Calculated properties

Cl solute at the Σ11 (332)/[1-10] symmetrical tilt grain boundary of bcc Mo, solute coverage of one atom per 0.93 nm² | r2SCAN meta-GGA (remark: not checked against measurements) | free-surface segregation energy, ΔE_seg^FS, relative to substitutional solute in bulk Mo, for the lowest-energy site on either fracture surface (negative = segregation favored) -6.59 eV